Crystal  Symmetry  Functional  Remark  DOS within ~0.4 eV of E$_{F}$ [states/eV per atom]
CoTa$_{2}$Ti$_{2}$  I4/mmm, tetragonal  BEEF-vdW  doubtful: the average over energy may be far from the value at the Fermi level itself, and can even change the other way  1.131